## KBa7 in Im-3m
PBEsol results
PBEsol orientation-averaged coefficient of linear thermal expansion α at 300 K in the full quasiharmonic approximation: 22.5 ×10⁻⁶ K⁻¹
magnitude ratio of negative to positive mode contributions to the CTE at 300 K (PBEsol): 0.0 %

## TbCd<sub>3</sub> in P6<sub>3</sub>/mmc, hexagonal
PBEsol results
PBEsol orientation-averaged coefficient of linear thermal expansion α at 300 K in the full quasiharmonic approximation: 20.3 ×10⁻⁶ K⁻¹
PBEsol share of the thermal expansion from γ > 0 modes offset by γ < 0 modes at 300 K: 0.0 %
adiabatic dT/dP at T = 300 K (DFT-PBEsol): 8.7 K/GPa

## Nb<sub>5</sub>Sb<sub>2</sub>Te<sub>2</sub> in C2/m, monoclinic
PBEsol results
PBEsol orientation-averaged coefficient of linear thermal expansion α at 300 K in the full quasiharmonic approximation: 8.8 ×10⁻⁶ K⁻¹
magnitude ratio of negative to positive mode contributions to the CTE at 300 K (PBEsol): 0.0 %
mismatch of mean α<sub>L</sub>(300–1000 K) with 8 × 10⁻⁶ K⁻¹ (DFT-PBEsol): 0.8 ×10⁻⁶ K⁻¹

## HgPb5Bi2 in Pmmm
PBEsol results
PBEsol orientation-averaged coefficient of linear thermal expansion α at 300 K in the full quasiharmonic approximation: 39.7 ×10⁻⁶ K⁻¹
PBEsol share of the thermal expansion from γ > 0 modes offset by γ < 0 modes at 300 K: 0.0 %

## Nd2SbTe in P4/mmm
PBEsol results
PBEsol orientation-averaged coefficient of linear thermal expansion α at 300 K in the full quasiharmonic approximation: 11.4 ×10⁻⁶ K⁻¹

## LaFePO in P4/nmm, tetragonal
PBEsol, fully quasi-harmonic results
PBEsol orientation-averaged coefficient of linear thermal expansion α at 300 K in the full quasiharmonic approximation: 7.5 ×10⁻⁶ K⁻¹

## YZn2 in Imma
PBEsol results
PBEsol orientation-averaged coefficient of linear thermal expansion α at 300 K in the full quasiharmonic approximation: 16.6 ×10⁻⁶ K⁻¹
magnitude ratio of negative to positive mode contributions to the CTE at 300 K (PBEsol): 0.0 %

## ThAu<sub>2</sub>Al<sub>2</sub> in I4/mmm, tetragonal
PBEsol results
PBEsol orientation-averaged coefficient of linear thermal expansion α at 300 K in the full quasiharmonic approximation: 10.6 ×10⁻⁶ K⁻¹
PBEsol share of the thermal expansion from γ > 0 modes offset by γ < 0 modes at 300 K: 0.0 %

## Lu<sub>3</sub>YSn<sub>2</sub>C<sub>2</sub> in P3m1, trigonal
PBEsol results
PBEsol orientation-averaged coefficient of linear thermal expansion α at 300 K in the full quasiharmonic approximation: 12.5 ×10⁻⁶ K⁻¹
magnitude ratio of negative to positive mode contributions to the CTE at 300 K (PBEsol): 0.0 %

## BaTaNbO6 in Pmc21
PBEsol results
PBEsol orientation-averaged coefficient of linear thermal expansion α at 300 K in the full quasiharmonic approximation: 7.9 ×10⁻⁶ K⁻¹
magnitude ratio of negative to positive mode contributions to the CTE at 300 K (PBEsol): 0.0 %

## DyIrSi<sub>2</sub> in Cmcm, orthorhombic
PBEsol results
PBEsol orientation-averaged coefficient of linear thermal expansion α at 300 K in the full quasiharmonic approximation: 8.0 ×10⁻⁶ K⁻¹
magnitude ratio of negative to positive mode contributions to the CTE at 300 K (PBEsol): 1 %
magnitude of the PBEsol mean coefficient of linear thermal expansion α<sub>L</sub> at 300 K: 7.7 ×10⁻⁶ K⁻¹

## ordered Ba<sub>0.875</sub>Ca<sub>0.125</sub> in Im-3m, cubic
PBEsol results
PBEsol orientation-averaged coefficient of linear thermal expansion α at 300 K in the full quasiharmonic approximation: 21.6 ×10⁻⁶ K⁻¹
magnitude ratio of negative to positive mode contributions to the CTE at 300 K (PBEsol): 0.0 %

## DyMg<sub>5</sub>CuAg<sub>3</sub> in R3m, rhombohedral
PBEsol results
PBEsol orientation-averaged coefficient of linear thermal expansion α at 300 K in the full quasiharmonic approximation: 25.6 ×10⁻⁶ K⁻¹
magnitude ratio of negative to positive mode contributions to the CTE at 300 K (PBEsol): 0.0 %
mismatch of mean α<sub>L</sub>(300 K) with 21 × 10⁻⁶ K⁻¹ (DFT-PBEsol): 0.9 ×10⁻⁶ K⁻¹

## Mg2Pd5Hg2Zn in P4/mmm
PBEsol results
PBEsol orientation-averaged coefficient of linear thermal expansion α at 300 K in the full quasiharmonic approximation: 16.4 ×10⁻⁶ K⁻¹
magnitude ratio of negative to positive mode contributions to the CTE at 300 K (PBEsol): 0.0 %

## Ti<sub>3</sub>NbCN<sub>3</sub> in R3m, rhombohedral
PBEsol, fully quasi-harmonic results
PBEsol orientation-averaged coefficient of linear thermal expansion α at 300 K in the full quasiharmonic approximation: 7.3 ×10⁻⁶ K⁻¹

## Cu2S in P43212
PBEsol results
PBEsol orientation-averaged coefficient of linear thermal expansion α at 300 K in the full quasiharmonic approximation: 18.8 ×10⁻⁶ K⁻¹
magnitude ratio of negative to positive mode contributions to the CTE at 300 K (PBEsol): 0.0 %

## SmMo<sub>2</sub>Si<sub>2</sub>C in P4/mmm, tetragonal
PBEsol, fully quasi-harmonic results
PBEsol orientation-averaged coefficient of linear thermal expansion α at 300 K in the full quasiharmonic approximation: 7.8 ×10⁻⁶ K⁻¹

## β-HgS in F-43m, cubic
PBEsol results
PBEsol orientation-averaged coefficient of linear thermal expansion α at 300 K in the full quasiharmonic approximation: 3.2 ×10⁻⁶ K⁻¹
magnitude ratio of negative to positive mode contributions to the CTE at 300 K (PBEsol): 66 %
lab value: linear thermal expansion coefficient 7.7 10⁻⁶/K (zincblende, 300 K)

## antiperovskite PdCu<sub>3</sub>N
PBEsol, fully quasi-harmonic results
PBEsol orientation-averaged coefficient of linear thermal expansion α at 300 K in the full quasiharmonic approximation: 11.5 ×10⁻⁶ K⁻¹

## ScZr in Pmmn, orthorhombic
PBEsol, fully quasi-harmonic results
PBEsol orientation-averaged coefficient of linear thermal expansion α at 300 K in the full quasiharmonic approximation: 6.9 ×10⁻⁶ K⁻¹

## SmCd<sub>2</sub> in P6/mmm, hexagonal
PBEsol results
PBEsol orientation-averaged coefficient of linear thermal expansion α at 300 K in the full quasiharmonic approximation: 22.3 ×10⁻⁶ K⁻¹
adiabatic dT/dP at T = 300 K (DFT-PBEsol): 10.0 K/GPa

## Zr<sub>3</sub>B<sub>5</sub>C in P-62m, hexagonal
PBEsol results
PBEsol orientation-averaged coefficient of linear thermal expansion α at 300 K in the full quasiharmonic approximation: 5.7 ×10⁻⁶ K⁻¹
magnitude ratio of negative to positive mode contributions to the CTE at 300 K (PBEsol): 0.0 %

## B3 BeSe
PBEsol results
PBEsol orientation-averaged coefficient of linear thermal expansion α at 300 K in the full quasiharmonic approximation: 7.4 ×10⁻⁶ K⁻¹
magnitude ratio of negative to positive mode contributions to the CTE at 300 K (PBEsol): 1 %

## NbSiSb in P4/nmm, tetragonal
PBEsol, fully quasi-harmonic results
PBEsol orientation-averaged coefficient of linear thermal expansion α at 300 K in the full quasiharmonic approximation: 8.1 ×10⁻⁶ K⁻¹